According to VASP (LDA), the Ge recoil in Si under −1.5% strain has a displacement threshold of 9.44 eV and a barrier against return of 1.16 eV.
According to VASP (LDA), the Tl primary knock-on atom in GaP strained by −1.72% has a displacement threshold of 15.3 eV, a least electron energy that displaces of 801 keV, an energy of the Frenkel pair of 6.44 eV and a pair's relaxation volume of -5.31 Å³.
According to PBEsol Born-Oppenheimer dynamics, the Ga primary knock-on atom in GaP strained by +0.2% has a displacement threshold of 8.64 eV.
At the VASP (LDA) level, Ge recoil in +1.5%-strained Ge shows a displacement threshold of 7.13 eV, a least electron energy that displaces of 198 keV, a barrier against return of 0.567 eV and a pair's relaxation volume of -1.74 Å³.
At the PBEsol Born-Oppenheimer dynamics level, Sn knocked out of GaSb at −1.15% strain shows a displacement threshold of 7.95 eV.
At the VASP (LDA) level, Hg knocked out of GaSb at −1.1% strain shows a displacement threshold of 6.74 eV, a least electron energy that displaces of 433 keV, a barrier against return of 0.170 eV and a pair's relaxation volume of -14.0 Å³.
At the PBEsol Born-Oppenheimer dynamics level, the Si primary knock-on atom in SiC strained by −1% shows a displacement threshold of 24.8 eV.
At the VASP (LDA) level, the In primary knock-on atom in GaAs strained by +1.5% shows a displacement threshold of 10.1 eV, an energy of the Frenkel pair of 4.63 eV, a barrier against return of 0.304 eV and a pair's relaxation volume of -2.47 Å³.
According to VASP (LDA), the Al primary knock-on atom in GaP strained by +1.5% has a displacement threshold of 8.84 eV, an energy of the Frenkel pair of 4.99 eV, a barrier against return of 0.480 eV and a pair's relaxation volume of -1.56 Å³.
At the PBEsol Born-Oppenheimer dynamics level, the Tl primary knock-on atom in GaAs strained by −2% shows a displacement threshold of 8.71 eV.
At the DFT code (PBE, frozen lattice) level, the In primary knock-on atom in InAs strained by +2.5% shows a displacement threshold of 7.33 eV, a least electron energy that displaces of 297 keV, an energy of the Frenkel pair of 5.84 eV and a barrier against return of 1.49 eV.
At the DFT code (PBE, frozen lattice) level, the Tl primary knock-on atom in GaSb strained by +0.3% shows a displacement threshold of 7.02 eV, a least electron energy that displaces of 453 keV, an energy of the Frenkel pair of 5.12 eV and a barrier against return of 1.90 eV.
At the VASP (LDA) level, the Cd primary knock-on atom in InP strained by −1% shows a displacement threshold of 7.64 eV, a barrier against return of 0.469 eV and a pair's relaxation volume of -13.5 Å³.